DFT results

1. C1 Hf3 Mo1 N3 (No. 38): DFT (PBEsol) density of states within about 0.2 eV of the Fermi level 0.330 states/eV per atom
2. B19 VPt (Pmma), -0.8% uniaxial strain along [010]: r²SCAN+SOC density of states within about 0.2 eV of the Fermi level 0.955 states/eV per atom, mean Fermi velocity 3.149 10⁵ m/s, energy relative to the unstrained cell 1.440 meV/atom, uniaxial stress, positive in tension -4.091 GPa
3. LuSc2S4 (C2/m): vdW-DF2 density of states within about 0.2 eV of the Fermi level 0.384 states/eV per atom
4. Ga1 In2 N1 Sb2 (No. 156), +3% biaxial strain in the (11-20) plane, other dimensions held: HSEsol density of states within about 0.2 eV of the Fermi level 0.136 states/eV per atom
5. C5 Mo2 Si3 (No. 160), -1% biaxial strain in the (0001) plane: SOGGA density of states within about 0.2 eV of the Fermi level 0.357 states/eV per atom, energy relative to the unstrained cell 3.236 meV/atom, mean in-plane stress, positive in tension -4.832 GPa
6. W5GeSi4 (P4/mmm): vdW-DF-cx (remark: doubtful) density of states within about 0.2 eV of the Fermi level 0.906 states/eV per atom
7. Cu2 Ni1 (No. 139), -0.8% uniaxial strain along [110]: DFT (PBEsol) density of states within about 0.2 eV of the Fermi level 0.663 states/eV per atom, mean Fermi velocity 4.481 10⁵ m/s, energy relative to the unstrained cell 0.186 meV/atom, uniaxial stress, positive in tension -0.756 GPa
8. Mg3Zr4Al (P4/mmm): DFT (PBEsol) density of states within about 0.2 eV of the Fermi level 0.786 states/eV per atom, elastic constant C11 80.58 GPa, elastic constant C12 84.11 GPa, elastic constant C13 80.04 GPa, elastic constant C33 89.33 GPa, elastic constant C44 64.80 GPa
9. Pd1 V8 (No. 139), at 3 GPa: TM density of states within about 0.2 eV of the Fermi level 1.046 states/eV per atom
10. Ga5 Hf1 Ti2 (No. 107), on the lattice of Sc2HfGa5: HSE06 hybrid DFT density of states within about 0.2 eV of the Fermi level 0.482 states/eV per atom
11. TaMoS3Te (P3m1), +1% biaxial strain in the (0001) plane: HSE06+D3(BJ) density of states within about 0.2 eV of the Fermi level 0.172 states/eV per atom, spin polarisation near the Fermi level -66.36 %, largest spin moment on one atom 0.378 μB, energy relative to the unstrained cell 2.614 meV/atom, mean in-plane stress, positive in tension 2.378 GPa
12. HfNbCN (I41md): HISS density of states within about 0.2 eV of the Fermi level 0.217 states/eV per atom